DFT results

DFT-PBEsol predicts that CrZnTe2 [R-3m, #166] (remark: not the ground state) has an energy of formation of -0.04 eV per atom. DFT-PBEsol predicts that tetragonal Ba$_2$TiTaO$_6$ [P4/mmm] has an energy of formation of -3.15 eV per atom. WC predicts that orthorhombic ZrTi$_2$TaSi$_8$ [Pmm2] (remark: doubtful: it includes the strain energy of another functional's geometry) has an energy of formation of -0.58 eV per atom. DFT-PBE gives Hf2Si2PCl [P4mm] an energy of formation of -0.81 eV per atom. revTPSS gives orthorhombic Ag$_{12}$Sn$_3$Sb [Pmm2] (remark: doubtful: it includes the strain energy of another functional's geometry) an energy of formation of -0.06 eV per atom. DFT-PBE gives Sn2Pt2S7Se [Cm] an energy of formation of -0.39 eV per atom. DFT-PBE gives monoclinic ZrTa$_3$Si$_8$ [Cm] (remark: doubtful: it includes the strain energy of another functional's geometry) an energy of formation of -0.36 eV per atom. DFT-PBEsol predicts that trigonal MnFePtNi$_9$ [P3m1] has an energy of formation of -0.07 eV per atom. DFT-PBEsol gives trigonal Sc$_2$GaN$_3$ [P3m1] (P3m1 ordering, 17% unlike pairs) an energy of formation of -1.36 eV per atom. DFT-PBEsol predicts that orthorhombic LiV$_2$O$_5$ [Pmmn] has an energy of formation of -2.37 eV per atom. DFT (LDA) gives NaMoSe3 [Pm-3m] an energy of formation of -0.25 eV per atom. SevenNet-l3i5 (machine-learned potential) predicts that rhombohedral PtCo$_2$NiSi$_8$ [R3m] has an energy of formation of -0.46 eV per atom. PBE+D3(BJ) predicts that tetragonal SnCuO$_2$ [P4mm] has an energy of formation of -0.82 eV per atom. PET-MAD-S 1.6 (machine-learned potential) gives orthorhombic CdSn$_5$Se$_6$ [Cmm2] an energy of formation of -0.31 eV per atom. DFT (LDA) gives rhombohedral Ga$_4$NPAs$_2$ [R3m] (remark: doubtful: it includes the strain energy of another functional's geometry) an energy of formation of -0.28 eV per atom. DFT-PBEsol gives CoPdGe2 [P21] an energy of formation of -0.26 eV per atom. PET-OMat-S+D3(BJ) (machine-learned potential) gives W2Se3Te [P-6m2] (P3m1 order with 15% unlike pairs) an energy of formation of -0.42 eV per atom. DFT-PBE gives cubic spinel ZnIn$_2$S$_4$ an energy of formation of -0.63 eV per atom. DFT-PBE gives monoclinic Pb$_2$Zn$_2$STe$_3$ [Pm] (remark: doubtful: it includes the strain energy of another functional's geometry) an energy of formation of -0.38 eV per atom. rev-vdW-DF2 predicts that orthorhombic BN [Fmm2] has an energy of formation of -1.37 eV per atom. Experiment gives BN (phase not stated) a formation enthalpy of -254.4 kJ/mol (298 K). DFT-PBE gives orthorhombic LiScCr$_2$O$_4$ [Pmmm] an energy of formation of -2.02 eV per atom. DFT-PBE gives Pb2HfTiO6 [I4/m] an energy of formation of -2.44 eV per atom. DFT-PBEsol gives Pb3SSeTe [P3m1] an energy of formation of -0.48 eV per atom. DFT-PBEsol predicts that V2W2CN3 [Pmm2] has an energy of formation of -0.67 eV per atom.